First-principles data

DLPNO-CCSD(T)/CBS//B3LYP-D4 plus ωB97M-V/SMD solvation gives Si nitride Si-N bond cleavage by HF₂⁻ (SiF₃-N(SiH₃)₂ cluster, aqueous phase) (with 1 more explicit water and 1 M etchant, adduct-forming associative path) (remark: this method missed its lab check; no saddle was found, so a constrained structure stands in for it; in ωB97M-V/SMD it lies below a neighboring minimum, so is no barrier from that side; with so few waters the separated reactants lie too high, so the etchant seems too reactive) a Gibbs energy of the first transition state relative to the separated reactants (Si-F forms, 25 °C) of 35.3 kJ/mol.

ωB97M-V/SMD//B3LYP-D4 gives silicon–silicon bond cleavage of SiH₃–SiH₃ by F⁻ in water, modelling silicon (with 1 more explicit water and 1 M etchant, adduct-forming associative path) (remark: this method missed its lab check; in ωB97M-V/SMD it lies below a neighboring minimum, so is no barrier from that side; with so few waters the separated reactants lie too high, so the etchant seems too reactive) a Gibbs energy of the first transition state relative to the separated reactants (Si-F forms, 25 °C) of 18.8 kJ/mol.

ωB97M-V/SMD//B3LYP-D4 gives the reaction Si(SiH₃)₂F-SiH₃ + NH₂O⁻ (Si-Si cleavage, aqueous, Si cluster model) (associative attack at 1 molar etchant, with 3 more water molecules included explicitly) (remark: this method missed its lab check; no saddle was found, so a constrained structure stands in for it) a Gibbs energy of the first transition state relative to the separated reactants (Si-O forms, 25 °C) of 27.2 kJ/mol.

ωB97M-V/C-PCM//B3LYP-D4 predicts that aqueous-phase scission of the titanium–oxygen bond in Ti(OH)₃-OTi(OH)₃ (a molecular model for TiO₂) by the HF₂⁻ ion (3 additional explicit waters, etchant concentration 1 mol/L, via initial coordination of the entering group to the metal) (remark: this method missed its lab check; includes the metal's uptake of water; the metal may hold too few waters; forms with a further bridge, which can be much lower, were left out) has a Gibbs energy of the first transition state relative to the separated reactants (Ti-F forms, 25 °C) of -6.1 kJ/mol, a Gibbs energy of the second transition state relative to the separated reactants (Ti-F forms, 25 °C) of -17.0 kJ/mol and a Gibbs energy of the third transition state relative to the separated reactants (Ti-O breaks, 25 °C) of -19.1 kJ/mol.

PBE0-D3(BJ)/SMD//B3LYP-D4 predicts that the aqueous cleavage of the Si-H bond of SiF₃-H by OH⁻ with N(CH₃)₄⁺ (associative reaction path, 1 M etchant as a preformed complex, 3 added explicit waters) (remark: this method missed its lab check; no saddle was found, so a constrained structure stands in for it) has a Gibbs energy of the first transition state relative to the separated reactants (Si-O forms, 25 °C) of 28.0 kJ/mol.

r²SCAN-D4/SMD//B3LYP-D4 gives the splitting of the Si–Br bond in Si(SiH₃)₃–Br (a cluster mimicking Si after halogen-based etching) on reaction with HF under aqueous conditions (associative attack at 1 molar etchant, with 4 more water molecules included explicitly) (remark: this method missed its lab check; no saddle was found, so a constrained structure stands in for it; in ωB97M-V/SMD it lies below a neighboring minimum, so is no barrier from that side) a Gibbs energy of the first transition state relative to the separated reactants (Si-F forms and H transfer, 25 °C) of 30.0 kJ/mol.

DLPNO-CCSD(T)/CBS//B3LYP-D4 plus ωB97M-V/SMD solvation gives the aqueous oxidation of the Si-H bond of SiH2(NH2)-H (a cluster model of hydrogen-rich nitride or polysilazane) by peracetic acid (3 further explicit waters, etchant at 1 mol/L, multistep oxidation) (remark: this method missed its lab check; no saddle was found, so a constrained structure stands in for it) a Gibbs energy of the first transition state relative to the separated reactants (Si-O forms, 25 °C) of 41.7 kJ/mol.

ωB97M-V/SMD//B3LYP-D4 gives the aqueous oxidation of the Si-H bond of SiH(GeH3)(OH)-H (a cluster model of SiGe) by peracetic acid (3 further explicit waters, etchant at 1 mol/L, multistep oxidation) (remark: this method missed its lab check; in ωB97M-V/SMD it lies below a neighboring minimum, so is no barrier from that side) a Gibbs energy of the first transition state relative to the separated reactants (Si-O forms and 2 H transfers, 25 °C) of 66.3 kJ/mol and a Gibbs energy of the second transition state relative to the separated reactants (2 H transfers, 25 °C) of 63.4 kJ/mol.

r²SCAN-D4/SMD//B3LYP-D4 predicts that aqueous H₂O₂/H₃O⁺ oxidation of the Ga-P bond in the GaP model cluster Ga(OH)₂(H₂O)-PH₂ (3 additional explicit water molecules, 1 M preassociated etchant, stepwise oxidation) (remark: this method missed its lab check; includes the metal's uptake of water; the metal may hold too few waters) has a Gibbs energy of the first transition state relative to the separated reactants (3 H transfers, 25 °C) of 3.7 kJ/mol, a Gibbs energy of the first intermediate relative to the separated reactants (with the bond whole and no new group other than water on the metal, 25 °C) of -28.8 kJ/mol, a Gibbs energy of the second transition state relative to the separated reactants (Ga-O forms and 2 H transfers, 25 °C) of 2.7 kJ/mol, a Gibbs energy of the second intermediate relative to the separated reactants (with the bond whole and a new group other than water on the metal, 25 °C) of -32.2 kJ/mol and a Gibbs energy of the third transition state relative to the separated reactants (P-O forms, Ga-P breaks, O-O breaks and H transfer, 25 °C) of 4.2 kJ/mol.

r²SCAN-D4/SMD//B3LYP-D4 gives scission of the Sn-O bond of Sn(OH)₃-OZn(OH)(H₂O)₂ by HF in aqueous medium, with Sn(OH)₃-OZn(OH)(H₂O)₂ a cluster model of an oxide of In, Ga, Zn or Sn such as IGZO or ITO (3 additional explicit waters, etchant concentration 1 mol/L, via initial coordination of the entering group to the metal) (remark: this method missed its lab check; includes the metal's uptake of water; the metal may hold too few waters; forms with a further bridge, which can be much lower, were left out) a Gibbs energy of the first transition state relative to the separated reactants (Sn-F forms, 25 °C) of -91.5 kJ/mol, a Gibbs energy of the intermediate relative to the separated reactants (with the bond whole and a new group other than water on the metal, 25 °C) of -142.0 kJ/mol, a Gibbs energy of the second transition state relative to the separated reactants (Sn-O breaks, 25 °C) of -80.4 kJ/mol and a Gibbs energy of the product complex relative to the separated reactants (25 °C) of -119.6 kJ/mol.

ωB97M-V/SMD//B3LYP-D4 predicts that the aqueous cleavage of the Sn-O bond of Sn(CH3)(OH)2-OSn(OH)2CH3 (a cluster model of a tin-oxo resist) by two HF (with 3 extra waters treated explicitly, 1 mol L⁻¹ preassembled etchant, metal first coordinates the incoming group) (remark: this method missed its lab check; includes the metal's uptake of water; the metal may hold too few waters; forms with a further bridge, which can be much lower, were left out) has a Gibbs energy of the first transition state relative to the separated reactants (Sn-F forms and H transfer, 25 °C) of -23.5 kJ/mol, a Gibbs energy of the first intermediate relative to the separated reactants (with the bond whole and a new group other than water on the metal, 25 °C) of -62.6 kJ/mol, a Gibbs energy of the second transition state relative to the separated reactants (Sn-F forms and H transfer, 25 °C) of -49.2 kJ/mol, a Gibbs energy of the second intermediate relative to the separated reactants (with the bond whole and a new group other than water on the metal, 25 °C) of -88.8 kJ/mol and a Gibbs energy of the third transition state relative to the separated reactants (Sn-O breaks, 25 °C) of -52.8 kJ/mol.

LC-ωPBE-D3(BJ)/SMD//B3LYP-D4 gives the rupture of the Ge–O linkage of GeF₃–OSi(OH)₃ (a molecular model of germanium silicate) on reaction with HCl in water (associative reaction path, 1 M etchant as a preformed complex, 3 added explicit waters) (remark: this method missed its lab check; no saddle was found, so a constrained structure stands in for it) a Gibbs energy of the first transition state relative to the separated reactants (Ge-Cl forms, 25 °C) of 20.9 kJ/mol.

ωB97M-V/C-PCM//B3LYP-D4 predicts that Si–O bond cleavage in Si(OH)F₂-OSi(OH)₃ (SiO₂ cluster model) by OH⁻ and N(CH₃)₄⁺ in aqueous solution (associative reaction path, 1 M etchant as a preformed complex, 3 added explicit waters) (remark: this method missed its lab check; in ωB97M-V/SMD it lies below a neighboring minimum, so is no barrier from that side) has a Gibbs energy of the first transition state relative to the separated reactants (Si-O forms, 25 °C) of -25.8 kJ/mol.

LC-ωPBE-D3(BJ)/SMD//B3LYP-D4 gives the oxidative attack of H₂O₂ on the Si–Si bond of Si(SiH₃)F₂–SiH₃ (a cluster representing silicon) in water (1 M etchant, +6 explicit H2O, multi-step oxidation) (remark: this method missed its lab check; in ωB97M-V/SMD it lies below a neighboring minimum, so is no barrier from that side) a Gibbs energy of the first transition state relative to the separated reactants (Si-O forms and H transfer, 25 °C) of 28.2 kJ/mol.

PBE0-D3(BJ)/SMD//B3LYP-D4 predicts that H₃PO₄-mediated V–O bond scission in the V₂O₅ model cluster VO(OH)₂-OVO(OH)₂ in water (3 additional explicit waters, etchant concentration 1 mol/L, via initial coordination of the entering group to the metal) (remark: this method missed its lab check; in ωB97M-V/SMD it lies below a neighboring minimum, so is no barrier from that side; includes the metal's uptake of water; the metal may hold too few waters; forms with a further bridge, which can be much lower, were left out) has a Gibbs energy of the first transition state relative to the separated reactants (V-O forms, 25 °C) of 30.4 kJ/mol.

r²SCAN-D4/SMD//B3LYP-D4 gives the F⁻-mediated aqueous cleavage, with NH₄⁺, of the Si-Si bond of SiHF-Si on a cage edge, in a ten-atom silicon cluster model capped with H mimicking a (100) face (associative reaction path, 1 M etchant as a preformed complex, 3 added explicit waters) (remark: this method missed its lab check; no saddle was found, so a constrained structure stands in for it) a Gibbs energy of the first transition state relative to the separated reactants (Si-F forms, 25 °C) of 29.4 kJ/mol.

r²SCAN-D4/SMD//B3LYP-D4 gives the Ge-Ge bond of the germanium cluster model GeH₂(OH)-GeH₃ undergoing oxidation by H₂O₂ plus HF in aqueous solution (3 additional explicit water molecules, 1 M preassociated etchant, stepwise oxidation) (remark: this method missed its lab check; no saddle was found, so a constrained structure stands in for it) a Gibbs energy of the first transition state relative to the separated reactants (Ge-O forms and H transfer, 25 °C) of 60.5 kJ/mol.

PBE0-D3(BJ)/SMD//B3LYP-D4 predicts that HF-mediated Si–O bond scission in the SiGe model cluster Si(GeH₃)₃-OH in water (associative attack at 1 molar etchant, with 3 more water molecules included explicitly) (remark: this method missed its lab check; in ωB97M-V/SMD it lies below a neighboring minimum, so is no barrier from that side) has a Gibbs energy of the first transition state relative to the separated reactants (Si-F forms and 2 H transfers, 25 °C) of 57.1 kJ/mol.

ωB97M-V/C-PCM//B3LYP-D4 predicts that the solution-phase oxidation by HO₂⁻ of the Si–Si linkage in SiH₂(SiH₃)–SiH₃ (a cluster mimicking silicon, with water as solvent) (etchant conc. 1 M, multistep oxidation, 0 extra explicit H2O) (remark: this method missed its lab check; no saddle was found, so a constrained structure stands in for it; with so few waters the separated reactants lie too high, so the etchant seems too reactive) has a Gibbs energy of the first transition state relative to the separated reactants (Si-O forms, 25 °C) of 24.2 kJ/mol.